formula	system	theory	remark	result
C2 dissociation (C2* → 2 C*) on the mixed Al/Co termination of CoAl(110)	-	r²SCAN+rVV10//rev-vdW-DF2	not checked against measurements; the program warned about an electronic state; the slab's lower magnetic state isn't used	reaction energy (each species adsorbed separately) -0.33 eV
elementary step CH<sub>3</sub>CH(CH<sub>3</sub>)CH(CH<sub>3</sub>)CH<sub>3</sub>* → CH<sub>3</sub>CH(CH<sub>3</sub>)C(CH<sub>3</sub>)CH<sub>3</sub>* + H* on the Ru/Si-terminated (110) surface of RuSi in the CsCl structure type	-	r²SCAN+rVV10//rev-vdW-DF2	not checked against measurements	reaction energy (each species adsorbed separately) 0.74 eV
reaction TiBr4* + SiH3* → TiBr3* + SiH3Br* on Si-terminated TiSi(210) (axes b < c < a)	-	optB88-vdW//rev-vdW-DF2	this method puts whole depositions too far uphill	reaction energy (each species adsorbed separately) -0.07 eV
reaction Mo(acac)2* + O* → Mo(acac)* + CH3C(O)2CHC(CH3)O* on Mo(321)	acac: acetylacetonate	RPBE//rev-vdW-DF2	this method puts whole depositions too far uphill	reaction energy (each species adsorbed separately) -0.07 eV
amorphous SiO<sub>2</sub> with one OH group per six Si atoms (Si<sub>36</sub>O<sub>75</sub>H<sub>6</sub> model)	reaction Si-OH + NH3 → Si-NH2 + H2O of one molecule with one Si-OH bond, at one 1.62 Å bond picked for a low product, with the attacked Si bonded to 4 O, and the leaving O to 1 H and 1 Si at an angle of 114° to the bond	r²SCAN on r²SCAN+rVV10 geometries	the same calculation in r2SCAN+rVV10 missed its lab check on reaction energies; the glass is a bond-switching model	reaction energy (from the free gas and the empty glass, with the by-product removed to the gas, negative if favourable) 0.46 eV
amorphous HfO2 with 6.7 OH per nm²	reaction O-H* + Si(nPr)(OMe)3 → O-Si(nPr)(OMe)2* + MeOH (Si(nPr)(OMe)3 = trimethoxy(propyl)silane), 1.19 nm² cell	rev-vdW-DF2//r²SCAN+rVV10	not checked against measurements; one patch of a glass that a learned potential made; other bonds change too	reaction energy (from the separated reactants to the adsorbed products) -1.37 eV; reaction energy (from the separated reactants to the separated products) -0.69 eV; desorption energy of the gaseous product 0.68 eV
F/Si(100)-(2×1) with F-Si-Si-F dimers	etch step (*Si)CF3 + HF(g) → *SiF + CHF3(g) (HF breaking the last C-Si back bond; once the site has reacted with 2 F2; C in place of the reacting Si atom), 1.18 nm² cell	r²SCAN+rVV10	not checked against measurements; may include the relief of strain in an etched pit	reaction energy (from the separated reactants to the separated products) -1.39 eV; reaction energy (from the separated reactants to the adsorbed products, before desorption) -1.76 eV; desorption energy of the gaseous product 0.37 eV
reaction Ru(Me-amd)2(CO)2* → Ru(CH3NC(CH3)NCH2)(Me-amd)(CO)2* + H* on Ru(10-15)	Me-amd: N,N'-dimethylacetamidinate	RPBE//rev-vdW-DF2	this method puts whole depositions too far uphill	reaction energy (each species adsorbed separately) -0.15 eV